* sapphire (Al₂O₃), Oᵢ-Oᵢ, charge -1, spin 1/2, about C1 symmetry, nucleus: Al with 6 O at 1.84 to 2.04 Å, 1.85 Å from the atom with the most spin: DD-PBE0 on HSE06 geometries (remark: this charge is never the stable one) quadrupole coupling eQVzz/h of ²⁷Al -5.61 MHz, net spin on the atom (in its Voronoi cell) -0.009 electrons
* w-AlN, Oᵢ, charge -1, spin 1/2, about Cs symmetry, nucleus: Al with 4 N at 1.77 to 1.91 Å, 1.77 Å from the atom with the most spin: r2SCAN on HSE06 geometries (remark: this charge is never the stable one; the sign means little, as η is near 1) quadrupole coupling eQVzz/h of ²⁷Al 8.33 MHz